Computed values

PBEsol on HSE06 geometries predicts that La on Hf's site next to W on Hf's site in monoclinic HfO2 in P21/c (charge +2, spin 1/2, about C1 symmetry, nucleus: O with 2 Hf at 2.04 to 2.08 Å, 1 O at 2.09 Å and 1 La at 2.36 Å, 2.09 Å from the atom with the most spin) has an isotropic ¹⁷O HFCC of -38.5 MHz, a ¹⁷O anisotropic HFCC A<sub>aniso</sub> (A∥ = A<sub>iso</sub> + 2A_aniso) of -63.4 MHz, a ¹⁷O quadrupolar coupling constant C<sub>Q</sub> of -5.74 MHz and an atomic spin population (Voronoi partitioning) of 0.393 electrons.